{"compound": "Zr3Au", "space_group": "P4/mmm", "system": "(110) slab, 11.3 Å film", "method": "PET-OMAD-S (machine-learned potential)", "surface energy per unit area [J m-2]": 1.51}
{"compound": "Ir6Al2B", "space_group": "Fm-3m", "system": "(111) slab, 18.1 Å film", "method": "rMS-RPBEl", "remark": "doubtful: it includes the strain energy of another functional's geometry", "surface energy per unit area [J m-2]": 2.42}
{"compound": "La3CSb", "space_group": "P63/mmc", "system": "(10-10) slab, 18.1 Å film", "method": "PET-MAD-S 1.6 (machine-learned potential)", "surface energy per unit area [J m-2]": 0.50}
{"compound": "YZrSe3", "space_group": "P21/m", "system": "(010) slab, 5.7 Å film", "method": "HSE06", "remark": "doubtful: it includes the strain energy of another functional's geometry", "surface energy per unit area [J m-2]": 0.70}
{"compound": "Mg3Y4Bi", "space_group": "R-3m", "system": "(11-20) slab, 13.3 Å film", "method": "HSE06", "remark": "doubtful: it includes the strain energy of another functional's geometry", "surface energy per unit area [J m-2]": 0.88}
{"compound": "TiNi2Cu", "space_group": "Pmmn", "system": "(001) slab, 13.1 Å film", "method": "r²SCAN", "surface energy per unit area [J m-2]": 2.21}
{"compound": "KInH", "space_group": "R-3m", "system": "(11-20) slab, 7.6 Å film", "method": "GGA-PBEsol", "surface energy per unit area [J m-2]": 0.42}
{"compound": "Fe2Ge", "space_group": "P-62m", "system": "(10-10) surface, 5.7 Å film", "method": "GGA-PBEsol", "surface energy per unit area [J m-2]": 2.15}
{"compound": "L12 Pd3Sn", "system": "(311) slab, 7.2 Å film", "method": "HSE06", "remark": "doubtful: it includes the strain energy of another functional's geometry", "surface energy per unit area [J m-2]": 1.43}
{"compound": "Ta11Nb", "space_group": "Cmmm", "system": "(010) slab, 13.9 Å film", "method": "optPBE-vdW", "remark": "doubtful: it includes the strain energy of another functional's geometry", "surface energy per unit area [J m-2]": 2.47}
{"compound": "Zr2TiN", "space_group": "P63/mmc", "system": "(11-20) slab, 7.9 Å film", "method": "LDA", "remark": "doubtful: it includes the strain energy of another functional's geometry", "surface energy per unit area [J m-2]": 2.14}
{"compound": "KScRu2O6", "space_group": "Imm2", "system": "(100) surface, 8.4 Å film", "method": "r²SCAN", "surface energy per unit area [J m-2]": 1.23}